Compound, Symmetry, System, Functional, Remark, Aluminum-27 nuclear quadrupole coupling eQV_zz/h [MHz], Voronoi atomic spin population ρ [electrons]
corundum (aluminium oxide), -, "H interstitial defect adjacent to Ge on the Al site (H_i–Ge_Al), charge +1, spin 1/2, about C1 symmetry, nucleus: Al with 6 O at 1.83 to 1.99 Å, 3.45 Å from the atom with the most spin", DD-PBE0 on HSE06 geometries, this charge is never the stable one, -3.11, 0.005
wurtzite AlN, P63mc, "As on Al's site, charge -3, spin 1/2, about C1 symmetry, nucleus: Al with 4 N at 1.84 to 1.92 Å, 2.73 Å from the atom with the most spin", r2SCAN on HSE06 geometries, this charge is never the stable one, -5.60, 0.024